Relaxed structures from a DFT study of Au on Ga's site at the Ga core of the 90° Shockley partial in GaAs (F-43m)

They can include metastable forms and reference structures, such as a clean host or a free molecule. Learned potentials proposed many of the starting structures, and made any amorphous part.

The defect in the dipole's cell (As288AuGa287, charge +1, net moment 1 μB), relaxed in r2SCAN:
576
Lattice="19.6274 -19.6999 0.0151 21.968 19.6999 -0.0305 0 0 16.0337" pbc="T T T"
Ga 18.003 -12.707 0.009
As 10.982 -10.253 0.02
As 17.97 -10.247 0.006
Ga 20.29 -9.432 0.006
As 20.323 -6.974 0.006
As 27.202 -6.992 0.002
Ga 22.641 -6.154 0.004
Ga 29.505 -6.201 0.022
Ga 8.603 -6.117 0.015
As 8.518 -3.651 0.021
As 22.761 -3.694 0.002
As 29.562 -3.744 0.015
Ga 3.82 -2.868 0.009
Ga 18.179 -2.863 -0.004
Ga 25.08 -2.865 -0.005
As 3.506 -0.409 0.031
As 35.449 2.828 0.001
As 7.636 2.905 0.016
As 21.137 2.869 -0.003
As 14.367 2.995 0.017
Ga 23.47 3.706 -0.006
Ga 37.761 3.714 -0.016
Ga 16.647 3.752 0.013
As 30.603 6.104 0.03
As 16.714 6.187 0.014
As 23.582 6.161 -0.001
Ga 12.145 6.99 -0.007
Ga 19.008 6.992 0.003
Ga 25.913 6.975 0.002
Ga 32.94 6.957 -0.002
As 12.136 9.418 -0.004
As 19.027 9.439 0.005
As 25.95 9.437 -0.002
Ga 14.434 10.208 0.032
Ga 21.324 10.266 -0.005
Ga 28.276 10.259 0.009
As 21.285 12.722 -0.011
As 28.252 12.728 -0.007
Ga 16.691 13.465 -0.008
Ga 23.588 13.544 -0.015
As 23.482 16.002 -0.027
Ga 18.852 16.799 -0.023
Ga 7.888 0.448 0.119
Ga 30.587 3.618 0.085
As 14.406 12.646 0.071
Ga 31.872 -3.016 0.217
Ga 13.858 0.615 0.279
As 32.43 -0.626 0.725
Ga 11.653 0.625 1.416
As 34.726 -0.616 1.739
Ga 12.182 -6.058 1.946
As 12.255 -3.575 1.863
Ga 24.318 0.425 1.931
As 10.98 2.953 1.943
As 16.989 -16.815 2.005
Ga 19.293 -15.983 2.008
As 19.175 -13.531 2.008
As 26.043 -13.494 1.996
Ga 14.473 -12.74 2.012
Ga 21.479 -12.713 2.007
As 14.466 -10.256 2.004
As 21.441 -10.259 2.006
As 28.306 -10.248 1.997
Ga 30.617 -9.503 2.009
Ga 9.818 -9.392 2.027
Ga 16.802 -9.428 2.011
Ga 23.743 -9.435 2.006
As 30.607 -7.077 2.012
As 16.837 -6.959 2.013
As 23.769 -6.983 2.007
As 9.832 -6.899 2.014
Ga 26.073 -6.175 2.003
Ga 19.176 -6.15 2.011
As 5.023 -3.675 2.025
As 19.299 -3.689 2.012
As 26.163 -3.718 2
Ga 35.107 -3.035 2.007
Ga 21.638 -2.859 2.002
Ga 28.467 -2.933 2.015
Ga 14.693 -2.809 1.983
As 28.785 -0.476 1.95
As 21.959 -0.41 1.979
Ga 17.498 0.414 2.032
Ga 39.288 0.433 1.956
As 4.232 2.875 2.002
As 17.724 2.87 2.013
As 24.635 2.871 1.988
Ga 34.158 3.574 2.006
Ga 20.025 3.7 2.009
Ga 27.008 3.668 1.998
Ga 6.478 3.772 1.983
Ga 13.225 3.833 1.989
As 27.089 6.137 2
As 34.104 6.074 1.993
As 13.278 6.248 2.014
As 20.131 6.154 2.007
Ga 29.437 6.941 2.039
Ga 8.699 7.025 1.964
Ga 15.583 6.992 2.018
Ga 22.439 6.987 2.004
As 15.586 9.425 2.031
As 22.474 9.445 2.002
As 29.464 9.43 2.013
Ga 17.876 10.244 2.011
Ga 24.788 10.269 2
As 17.836 12.691 2.007
As 24.762 12.73 1.994
Ga 20.121 13.526 1.995
Ga 27.079 13.564 2
As 20.01 15.98 1.98
Ga 22.29 16.819 1.974
As 21.982 19.278 1.959
Ga 32.892 -6.3 2.118
Ga 7.339 -2.796 2.062
As 15.208 -0.398 2.055
Ga 4.622 0.428 2.067
As 31.71 2.771 2.137
As 32.855 -3.87 2.241
As 6.985 -0.347 2.215
Ga 31.031 0.397 2.454
As 11.797 -0.374 3.686
Ga 11.194 -2.76 3.916
As 38.089 -0.426 3.904
Ga 27.637 0.403 3.905
Ga 35.701 0.417 3.874
As 20.436 -16.822 4.016
Ga 22.723 -15.988 4.021
As 15.68 -13.539 4.011
As 22.617 -13.54 4.016
Ga 18.003 -12.715 4.012
Ga 24.904 -12.713 4.015
As 10.984 -10.265 4.023
As 17.972 -10.255 4.011
As 24.864 -10.27 4.013
Ga 27.157 -9.47 4.005
Ga 13.307 -9.391 4.004
Ga 20.292 -9.439 4.012
As 20.325 -6.981 4.011
As 27.157 -7.04 4.01
As 13.328 -6.903 3.983
Ga 29.467 -6.332 4.015
Ga 22.64 -6.156 4.01
Ga 15.684 -6.111 4.02
Ga 8.673 -6.006 4.022
As 29.459 -3.918 4.003
As 36.24 -3.765 4.03
As 22.755 -3.699 4.006
As 15.784 -3.645 4.031
As 8.701 -3.495 4.023
Ga 3.779 -2.882 4.014
Ga 25.07 -2.878 4.001
Ga 18.165 -2.85 4.02
As 3.423 -0.428 4.01
As 25.335 -0.423 3.976
Ga 1.114 0.423 3.99
Ga 20.873 0.42 4.023
As 28.147 2.826 4.026
As 14.299 2.876 3.97
As 21.159 2.871 4.007
As 35.422 2.859 3.993
As 7.575 3.011 3.994
Ga 16.593 3.689 4.01
Ga 23.49 3.702 3.998
Ga 37.761 3.702 3.974
Ga 9.856 3.826 3.951
As 16.688 6.143 4.018
As 23.598 6.164 4.002
As 9.848 6.25 3.956
Ga 32.942 6.942 4.006
Ga 12.141 7.028 4.012
Ga 18.987 6.963 4.01
Ga 25.928 6.986 4.002
As 19.014 9.415 4.009
As 12.132 9.452 4.016
As 25.971 9.456 4
Ga 14.443 10.2 4.042
Ga 21.311 10.25 4.006
Ga 28.302 10.297 4.008
As 21.272 12.705 3.999
As 28.308 12.782 3.996
Ga 16.692 13.485 4.019
Ga 23.572 13.529 3.994
As 23.453 15.983 3.983
Ga 18.855 16.821 3.977
As 18.526 -0.408 4.073
Ga 14.088 0.405 4.058
Ga 30.569 3.609 4.132
As 30.597 6.095 4.072
As 14.425 12.627 4.081
Ga 31.668 -3.042 4.245
Ga 8.064 0.62 4.258
As 31.15 -0.639 4.772
Ga 10.299 0.608 5.292
As 28.846 -0.623 5.764
As 34.782 -0.479 5.923
Ga 39.249 0.422 5.927
As 10.946 2.922 5.913
As 16.962 -16.822 6.016
Ga 19.274 -15.993 6.02
As 19.162 -13.538 6.022
As 26.045 -13.5 6.029
Ga 14.511 -12.701 6.018
Ga 21.47 -12.72 6.023
As 21.431 -10.265 6.021
As 14.486 -10.233 6.006
As 28.308 -10.249 6.009
Ga 30.611 -9.477 6.034
Ga 9.818 -9.4 6.026
Ga 16.818 -9.421 6.016
Ga 23.734 -9.446 6.019
As 16.853 -6.961 6.013
As 23.755 -6.996 6.019
As 30.605 -7.049 6.042
As 9.83 -6.909 6.021
Ga 19.187 -6.15 6.017
Ga 26.059 -6.205 6.018
Ga 12.177 -6.06 6.006
As 26.124 -3.758 6.015
As 4.998 -3.705 6.006
As 19.312 -3.694 6.016
As 12.235 -3.573 6.003
Ga 28.423 -3.028 5.989
Ga 21.649 -2.864 6.015
Ga 35.081 -2.942 6.017
Ga 7.302 -2.816 5.999
As 21.97 -0.416 6.03
Ga 4.464 0.418 6.034
Ga 24.294 0.436 6.005
As 4.231 2.878 6.009
As 17.707 2.866 6.016
As 24.617 2.88 6.013
Ga 13.237 3.721 5.975
Ga 20.022 3.689 6.008
Ga 26.974 3.695 6.004
Ga 34.238 3.69 6.036
Ga 6.49 3.763 6.016
As 20.127 6.147 6.012
As 13.261 6.168 5.995
As 27.077 6.156 6.014
As 34.158 6.152 6.009
Ga 8.704 7.017 5.97
Ga 15.56 6.963 6.021
Ga 22.438 6.975 6.006
Ga 29.421 6.968 6.048
As 15.577 9.403 6.042
As 22.471 9.433 6.007
As 29.457 9.445 6.02
Ga 17.872 10.222 6.014
Ga 24.785 10.253 6.004
As 17.84 12.667 6.011
As 24.751 12.713 5.996
Ga 20.117 13.528 6.001
Ga 27.065 13.54 5.992
As 20.005 15.986 5.987
Ga 22.285 16.824 5.985
As 21.972 19.284 5.962
Ga 32.901 -6.288 6.095
Ga 14.647 -2.787 6.056
As 6.74 -0.404 6.056
Ga 17.346 0.421 6.074
As 32.869 -3.854 6.173
As 14.965 -0.34 6.191
As 31.911 2.824 6.151
Ga 32.553 0.442 6.457
As 10.162 -0.415 7.555
Ga 10.816 -2.79 7.902
As 25.5 -0.423 7.943
Ga 27.894 0.416 7.9
Ga 35.932 0.391 7.882
Ga 9.872 3.792 7.914
As 20.438 -16.824 8.027
Ga 22.729 -15.994 8.026
As 15.681 -13.529 8.027
As 22.628 -13.539 8.028
Ga 18.002 -12.707 8.029
Ga 24.912 -12.689 8.028
As 10.982 -10.257 8.034
As 17.969 -10.247 8.027
As 24.883 -10.244 8.026
Ga 13.314 -9.416 8.015
Ga 20.289 -9.432 8.026
Ga 27.185 -9.441 8.017
As 20.323 -6.974 8.027
As 27.202 -6.993 8.024
As 13.352 -6.941 7.993
Ga 22.641 -6.153 8.025
Ga 29.505 -6.201 8.04
Ga 8.595 -6.133 8.023
Ga 15.701 -6.137 8.021
As 36.229 -3.794 8.005
As 8.505 -3.676 8.012
As 15.822 -3.68 8.022
As 22.761 -3.693 8.023
As 29.562 -3.744 8.032
Ga 3.806 -2.874 8.02
Ga 18.183 -2.866 8.025
Ga 25.081 -2.865 8.015
As 18.502 -0.42 8.047
As 38.229 -0.436 7.965
Ga 1.106 0.417 8.032
Ga 7.902 0.401 8.018
Ga 20.833 0.42 8.019
As 35.448 2.827 8.02
As 7.639 2.876 7.983
As 21.136 2.868 8.022
As 28.185 2.855 7.985
As 14.375 3.009 8.006
Ga 23.469 3.704 8.016
Ga 37.759 3.713 8.004
Ga 16.655 3.758 8.018
As 30.603 6.102 8.046
As 9.843 6.218 7.963
As 16.716 6.191 8.025
As 23.58 6.159 8.017
Ga 12.143 6.989 7.993
Ga 19.009 6.993 8.017
Ga 25.911 6.971 8.019
Ga 32.94 6.954 8.014
As 12.136 9.417 8.006
As 19.026 9.439 8.021
As 25.946 9.432 8.014
Ga 14.433 10.209 8.045
Ga 21.322 10.263 8.011
Ga 28.272 10.252 8.024
As 21.281 12.718 8.006
As 28.245 12.716 8.004
Ga 16.69 13.465 8.009
Ga 23.582 13.539 8
As 23.471 15.996 7.989
Ga 18.851 16.799 7.996
As 3.451 -0.42 8.077
Ga 30.587 3.617 8.101
As 14.406 12.647 8.087
Ga 31.873 -3.016 8.234
Ga 13.904 0.626 8.237
As 32.431 -0.626 8.74
Ga 11.623 0.649 9.137
As 34.724 -0.617 9.757
As 12.222 -3.56 9.875
As 10.996 2.943 9.88
As 16.988 -16.815 10.027
Ga 19.292 -15.983 10.031
As 19.173 -13.531 10.029
As 26.061 -13.529 10.018
Ga 14.472 -12.741 10.033
Ga 21.478 -12.713 10.027
As 14.465 -10.258 10.028
As 21.441 -10.259 10.026
As 28.312 -10.27 10.017
Ga 30.618 -9.509 10.023
Ga 9.817 -9.401 10.041
Ga 16.801 -9.43 10.032
Ga 23.743 -9.436 10.029
As 30.606 -7.083 10.029
As 16.838 -6.962 10.039
As 23.77 -6.984 10.026
As 9.828 -6.91 10.023
Ga 19.176 -6.151 10.032
Ga 26.074 -6.176 10.023
Ga 12.173 -6.051 9.963
As 5.015 -3.686 10.031
As 19.3 -3.691 10.039
As 26.165 -3.719 10.019
Ga 35.106 -3.037 10.025
Ga 21.639 -2.86 10.024
Ga 28.469 -2.934 10.033
Ga 14.662 -2.806 10
As 28.788 -0.477 9.967
As 21.962 -0.412 10.01
Ga 24.32 0.425 9.955
Ga 39.278 0.433 9.987
As 4.257 2.87 10.017
As 17.701 2.867 10.031
As 24.634 2.87 10.008
Ga 34.157 3.574 10.025
Ga 6.521 3.726 9.972
Ga 20.011 3.694 10.028
Ga 27.008 3.667 10.016
Ga 13.232 3.839 9.978
As 20.123 6.15 10.024
As 27.087 6.135 10.018
As 34.102 6.074 10.011
As 13.276 6.252 10.017
Ga 8.716 6.997 9.976
Ga 15.582 6.991 10.029
Ga 22.433 6.982 10.022
As 15.585 9.425 10.045
As 22.47 9.44 10.018
As 29.462 9.425 10.028
Ga 17.875 10.243 10.027
Ga 24.784 10.263 10.016
As 17.834 12.69 10.025
As 24.757 12.724 10.008
Ga 20.119 13.524 10.013
Ga 27.074 13.552 10.01
As 20.008 15.978 9.999
Ga 22.288 16.815 9.994
As 21.968 19.273 10
Ga 32.891 -6.303 10.134
Ga 7.339 -2.846 10.053
As 7.033 -0.386 10.147
As 15.111 -0.385 10.107
Ga 4.631 0.424 10.067
Ga 17.433 0.415 10.074
Ga 29.436 6.938 10.056
As 31.709 2.771 10.155
As 32.854 -3.872 10.258
Ga 31.033 0.396 10.47
As 11.488 -0.313 11.455
Ga 11.102 -2.74 11.913
As 38.079 -0.429 11.928
Ga 27.642 0.403 11.922
Ga 35.694 0.416 11.894
Ga 9.943 3.765 11.943
As 20.452 -16.822 12.032
Ga 22.742 -15.99 12.033
As 15.678 -13.541 12.031
As 22.624 -13.543 12.031
Ga 18.001 -12.715 12.03
Ga 24.916 -12.728 12.026
As 10.981 -10.263 12.041
As 17.972 -10.257 12.03
As 24.871 -10.282 12.028
Ga 27.164 -9.482 12.02
Ga 13.302 -9.383 12.023
Ga 20.291 -9.44 12.029
As 20.327 -6.983 12.029
As 27.16 -7.048 12.027
As 13.319 -6.89 12.002
Ga 29.468 -6.336 12.032
Ga 22.64 -6.156 12.027
Ga 15.677 -6.104 12.038
Ga 8.662 -6.046 12.033
As 29.46 -3.921 12.021
As 36.238 -3.768 12.048
As 22.758 -3.701 12.023
As 15.764 -3.637 12.047
As 8.669 -3.544 12.027
Ga 3.793 -2.889 12.031
Ga 25.072 -2.878 12.019
Ga 18.15 -2.849 12.037
As 3.463 -0.432 12.027
As 25.342 -0.424 11.993
Ga 1.137 0.424 12.009
Ga 20.85 0.42 12.042
As 28.148 2.826 12.043
As 14.254 2.891 11.987
As 21.148 2.869 12.025
As 35.419 2.858 12.011
As 7.656 2.979 12.01
Ga 16.569 3.683 12.028
Ga 23.482 3.699 12.016
Ga 37.757 3.702 11.993
As 16.675 6.138 12.034
As 9.868 6.208 11.974
As 23.593 6.16 12.019
Ga 32.941 6.943 12.024
Ga 12.149 7.019 12.026
Ga 18.979 6.959 12.027
Ga 25.923 6.981 12.019
As 12.133 9.444 12.031
As 19.011 9.412 12.026
As 25.966 9.45 12.017
Ga 21.309 10.248 12.023
Ga 28.296 10.286 12.024
As 21.274 12.705 12.016
As 28.296 12.768 12.01
Ga 16.69 13.482 12.037
Ga 23.575 13.528 12.011
As 23.462 15.984 12
Ga 18.853 16.818 11.995
As 18.491 -0.405 12.097
Ga 13.857 0.442 12.054
Ga 30.57 3.61 12.149
As 30.597 6.096 12.089
Ga 14.443 10.194 12.059
As 14.424 12.623 12.098
Ga 8.054 0.585 12.179
Ga 31.668 -3.045 12.262
As 31.152 -0.64 12.789
Au 10.428 0.455 13.511
As 28.848 -0.625 13.781
As 34.777 -0.481 13.941
Ga 39.254 0.422 13.94
As 16.967 -16.822 14.029
Ga 19.279 -15.994 14.032
As 19.164 -13.539 14.036
As 26.062 -13.519 14.036
Ga 14.509 -12.699 14.034
Ga 21.471 -12.722 14.036
As 21.433 -10.267 14.035
As 28.315 -10.266 14.022
As 14.484 -10.23 14.021
Ga 9.817 -9.4 14.046
Ga 16.816 -9.42 14.031
Ga 23.735 -9.446 14.028
As 16.851 -6.96 14.026
As 23.756 -6.997 14.032
As 9.825 -6.906 14.042
Ga 19.186 -6.15 14.031
Ga 26.06 -6.206 14.031
Ga 12.16 -6.031 14.016
As 26.126 -3.759 14.031
As 5.013 -3.697 14.03
As 19.31 -3.695 14.026
As 12.194 -3.526 14.003
Ga 28.424 -3.029 14.005
Ga 21.647 -2.865 14.028
Ga 35.08 -2.945 14.035
Ga 7.335 -2.849 14.023
As 21.973 -0.418 14.034
Ga 4.552 0.427 14.02
Ga 24.296 0.436 14.015
As 4.26 2.879 14.018
As 10.946 2.949 13.993
As 17.683 2.864 14.034
As 24.617 2.88 14.027
Ga 6.528 3.738 14.046
Ga 13.244 3.724 14.027
Ga 20.006 3.686 14.025
Ga 26.975 3.696 14.019
As 20.121 6.146 14.029
As 13.257 6.174 14.023
As 27.077 6.157 14.031
As 34.156 6.153 14.026
Ga 8.722 6.995 13.987
Ga 15.561 6.961 14.044
Ga 22.434 6.975 14.023
As 22.471 9.434 14.024
As 29.456 9.446 14.038
Ga 17.872 10.221 14.031
Ga 24.786 10.256 14.021
As 17.841 12.667 14.028
As 24.757 12.717 14.014
Ga 20.119 13.528 14.018
Ga 27.074 13.543 14.012
As 20.01 15.987 14.003
Ga 22.293 16.823 14.002
As 21.983 19.283 13.972
Ga 30.614 -9.484 14.052
As 30.605 -7.055 14.059
Ga 32.9 -6.291 14.112
Ga 14.613 -2.765 14.063
As 6.891 -0.403 14.086
Ga 17.265 0.425 14.076
Ga 34.237 3.691 14.053
Ga 29.42 6.969 14.065
As 15.576 9.402 14.061
As 32.868 -3.858 14.191
As 14.837 -0.31 14.181
As 31.91 2.824 14.168
Ga 32.551 0.442 14.476
As 10.155 -0.367 15.864
Ga 27.894 0.417 15.915
Ga 35.932 0.392 15.895
As 20.445 -16.825 16.034
Ga 22.734 -15.995 16.038
As 15.682 -13.529 16.041
As 22.63 -13.54 16.036
Ga 24.913 -12.686 16.029
As 24.883 -10.242 16.032
Ga 13.312 -9.408 16.026
Ga 27.185 -9.44 16.025
As 13.348 -6.929 15.997
Ga 15.698 -6.13 16.029
As 36.23 -3.794 16.021
As 15.816 -3.671 16.017
Ga 10.838 -2.767 15.957
As 18.5 -0.417 16.019
As 25.5 -0.423 15.956
As 38.229 -0.436 15.975
Ga 1.141 0.419 16.024
Ga 20.832 0.422 16.011
As 28.185 2.855 16
Ga 9.883 3.796 16
As 9.843 6.225 16.001
